DFT results

When Ta2CuS4 (P3m1) is calculated with r2SCAN+rVV10, the calculated band gap is 0.0 eV.

When the (103) surface plane of MoThC2 (Pnma) is calculated with DFT-r2SCAN, the surface energy is 1.9 J/m².

When Cr2AlBa2F11 (P3_2) is calculated with r2SCAN+DMFT at 600 K, paramagnetic, the largest instantaneous local moment along one axis by DMFT is 3.96 μB, the paramagnet's largest lasting local moment along one axis by DMFT is 3.93 μB and the gap of the paramagnet by DMFT is 3.02 eV.

When cubic NbCaO3 is calculated with DFT-r2SCAN, the shear modulus is 73 GPa and the Young's modulus is 193 GPa.

When Cd8Se7S (F-43m) is calculated with r2SCAN+rVV10, the shear modulus is 15 GPa and the Young's modulus is 40 GPa.

We ran QSGW on Ag2BeSnS4 (I-4) and found that its least direct gap by QSGW is 2.72 eV.

We ran DFT-HSE06 on HgNa2Se2 (I4/mmm) and found that its calculated least direct gap is 2.33 eV.

When manganese pyroantimonate (C2/m) is calculated with r2SCAN+U, the largest atomic moment is 4.18 μB, the magnetisation is 0.00 T and the lead of parallel spins over the best other order is -5 meV per magnetic atom.

We ran Slack's formula on r2SCAN's elastic constants on AlInAg2Se4 (I-4) and found that its lattice thermal conductivity at 300 K by Slack's formula is 0.8 W/(m K).

When Ga2CaGeN4 (I-42m) is calculated with DFT-r2SCAN, the volume is 12 Å³ per atom.

When the (301) surface plane of HgNa2GeSe4 (I-42m) is calculated with DFT-r2SCAN, the surface energy is 0.3 J/m².

When Fe2BaH6 (P6/mmm) is calculated with DFT-r2SCAN, the density is 4.56 g/cm³.

We ran DFT-r2SCAN on the (201) surface plane of Ru8Zn2Bi6O27 (C2) and found that its surface energy is 1.1 J/m².

We ran DFT-HSE06 on calcite-type aluminium orthoborate (R-3c) and found that its calculated band gap is 8.0 eV.

When InRbTe (Cmcm) is calculated with DFT-HSE06, the calculated band gap is 0.1 eV.

When ZnAlAsSe (Pmm2) is calculated with DD-RSH-CAM with spin-orbit coupling, the calculated excess of the least direct gap over the band gap by DD-RSH-CAM is 0.00 eV.

We ran r2SCAN+U on MoY3O6 (R-3) and found that its density is 5.35 g/cm³ and its energy above competing phases is -6 meV/atom.

When Sr2CN2Br2 (C2/m) is calculated with DFT-r2SCAN, the net magnetic moment is 0.0 μB per atom.

When SeS7 (P1) is calculated with r2SCAN+rVV10, the net magnetic moment is 0.0 μB per atom.

When Co2PuB2 (I4/mmm) is calculated with DFT-r2SCAN, the density is 10.60 g/cm³, the energy above competing phases is -24 meV/atom, the cohesive energy is 5.42 eV/atom and the states at Fermi level is 0.74 per eV per atom.

When the (301) surface of MoGa2 (Fddd) is calculated with r2SCAN+rVV10, the work function is 4.4 eV.

We ran the RPA on formation and cohesion (on r2SCAN's orbitals) on Ba2Se3 (C2/m) and found that its cohesive energy by the RPA is 3.99 eV per atom and its formation energy by the RPA is -1.85 eV per atom.

We ran DFT-HSE06 on Cs2TeSe4 (C2/m) and found that its calculated band gap is 1.7 eV.

When ZnNi4 (I4/m) is calculated with DFT-r2SCAN, the largest atomic moment is 0.60 μB, the magnetisation is 0.46 T, the size of the spin polarisation at Fermi level is 56 % and the lead of parallel spins over the best other order is 28 meV per magnetic atom.

When Bi2MnZr6 (P-62m) (double counting: following, kelvin: 600) is calculated with r2SCAN+DMFT at 600 K, paramagnetic, the paramagnet's gap by DMFT is 0.0 eV, the mass enhancement by DMFT is 1.30, the electronic heat capacity coefficient γ by DMFT, per formula unit is 32.9 mJ/(mol K²), the paramagnet's largest lasting local moment along one axis by DMFT is 0.90 μB and the largest instantaneous local moment along one axis by DMFT is 2.22 μB.

We ran r2SCAN+rVV10 on rubidium hexachlorotechnetate (Fm-3m) and found that its net magnetic moment is 0.0 μB per atom.

We ran DFT-r2SCAN on AlVO4-type aluminium orthophosphate and found that its net magnetic moment is 0.0 μB per atom.

When VNb3O8 (Cm) is calculated with DFT-HSE06, the formation energy is -2.7 eV per atom.

We ran DFT-r2SCAN on the (001) surface plane of CaLiH (P4/nmm) and found that its surface energy is 0.6 J/m².

We ran DFT-HSE06 on half-Heusler LiMgSb (F-43m) and found that its calculated least direct gap is 2.47 eV.

When the (010) surface plane of AlZnON (Pmn2_1) is calculated with DFT-r2SCAN, the surface energy is 1.8 J/m².

We ran DFT-r2SCAN on HfK2O3 (P6_3/mcm) and found that its density is 5.58 g/cm³, its energy above competing phases is -25 meV/atom and its cohesive energy is 5.49 eV/atom.